Computed values

Formula  System  Theory  Remark  Result
bare Ru(0001)  reaction PhCOOH → C7H5O2* + H* (by O-H scission; PhCOOH = benzoic acid), 1.01 nm² cell  rev-vdW-DF2//r²SCAN+rVV10  not checked against measurements  reaction energy from the separated reactants to the adsorbed products -3.54 eV
the reaction SiH* → H* + Si* on Mo(110) precovered with 14.3 Si per nm²  1.12 nm² cell  RPBE//rev-vdW-DF2  not checked against measurements; the surface itself rearranges; the layer rearranges into a higher form than its reference, and a lower one may exist  energy of reaction with all species adsorbed separately -0.27 eV